| formula | space group | functional | result |
|---|---|---|---|
| Ta3WN4 | No. 187 | hybrid DFT (HSE06) | density of states within about 0.2 eV of the Fermi level 0.247 states/eV per atom |
| MgCdSnSeS2 | No. 8 | AM05 | hole mass (harmonic mean over directions) 0.486 m_e |